First-principles data

compound	case	functional	remark	quadrupole coupling C_Q of ¹⁷O [MHz]
amorphous oxide with a metal composition of In:Ga:Zn = 2:1:3	O atom (bonded to 1 In, 1 Ga and 2 Zn; 2.52 Å from the defect) at an O vacancy holding one H (charge -1; as H on metal; the missing O was bonded to 2 In and 2 Zn; nearest metals Zn at 1.7 Å, In at 1.8 Å, Zn at 2.0 Å, In at 2.4 Å and In at 3.5 Å)	LAK on r²SCAN geometries	such values missed their lab check; a learned potential made the glass; it may ionize in a larger cell; metals trap two of the electrons, and in HSE06 such forms are almost never as stable as charge +1	-2.72